Computed values

* bare Cu(111) versus amorphous Ta2O5 with 4.7 OH per nm², initial uptake of HfCl4 after the inhibitor butylphosphonic acid (100 Pa; a layer with a one-molecule gap in each cell wherever it stays), precursor at 10 Pa: transition-state theory on r²SCAN+rVV10 (no better than guessing on published processes) (remark: this method missed its lab check on sticking probabilities; first steps on ideal surfaces, not a film's selectivity; one patch of a glass that a learned potential made; the slab has a lower form; this approach missed its lab check on selectivity; uptake on Cu(111) is rough; uptake on Ta2O5 is rough) orders of magnitude by which uptake on Cu(111) is faster than on Ta$_2$O$_5$ at 150 °C -9.8, orders of magnitude by which uptake on Cu(111) is faster than on Ta$_2$O$_5$ at 250 °C -8.8, orders of magnitude by which uptake on Cu(111) is faster than on Ta$_2$O$_5$ at 350 °C -8.1